- NpNi4Hg [F-43m]: r2SCAN states at the Fermi level per eV per atom of its element (Np 6d) 0.12, states at the Fermi level per eV per atom of its element (Np 5f) 0.29, states at the Fermi level per eV per atom of its element (Ni 3d) 0.51, states at the Fermi level per eV per atom of its element (Hg 5d) 0.009
- Ni4Cu4Ga [I4/mmm]: r2SCAN states at the Fermi level per eV per atom of its element (Ni 3d) 0.82, states at the Fermi level per eV per atom of its element (Cu 3d) 0.12, states at the Fermi level per eV per atom of its element (Ga 4s) 0.065, states at the Fermi level per eV per atom of its element (Ga 4p) 0.27
- Sc3Sn7 [Cmmm]: r2SCAN states at the Fermi level per eV per atom of its element (Sc 3d) 0.51, states at the Fermi level per eV per atom of its element (Sn 5s) 0.054, states at the Fermi level per eV per atom of its element (Sn 5p) 0.21
- CoPdP [P4/nmm]: r2SCAN states at the Fermi level per eV per atom of its element (Co 3d) 0.37, states at the Fermi level per eV per atom of its element (Pd 4d) 0.13, states at the Fermi level per eV per atom of its element (P 3p) 0.12
- Mg2NbIr2 [Cmmm]: r2SCAN states at the Fermi level per eV per atom of its element (Nb 4d) 1.16, states at the Fermi level per eV per atom of its element (Ir 5d) 0.43
- SrMg2In4Al [R-3m]: r2SCAN states at the Fermi level per eV per atom of its element (Sr 4d) 0.51, states at the Fermi level per eV per atom of its element (In 5s) 0.11, states at the Fermi level per eV per atom of its element (In 5p) 0.35, states at the Fermi level per eV per atom of its element (Al 3p) 0.32
- YbNiSi2 [Cmcm]: r2SCAN states at the Fermi level per eV per atom of its element (Yb 5d) 0.36, states at the Fermi level per eV per atom of its element (Yb 4f) 1.06, states at the Fermi level per eV per atom of its element (Ni 3d) 0.32, states at the Fermi level per eV per atom of its element (Si 3p) 0.23
- La3Ag2In [P-3m1]: r2SCAN states at the Fermi level per eV per atom of its element (La 5d) 1.14, states at the Fermi level per eV per atom of its element (La 4f) 0.099, states at the Fermi level per eV per atom of its element (Ag 4d) 0.076, states at the Fermi level per eV per atom of its element (In 5s) 0.036, states at the Fermi level per eV per atom of its element (In 5p) 0.41